Heusler Ru2MnGa in Fm-3m
functional: rVV10
ΔE_f: -0.2 eV per atom